First-principles data

Ga1 N1 ((0001) in-plane biaxial strain of +1%, no out-of-plane cell relaxation) was studied in r2SCAN meta-GGA, where its total energy per atom referenced to zero strain equals 3.660 meV per atom and its mean in-plane stress σ∥ (positive = tensile) equals 5.022 GPa.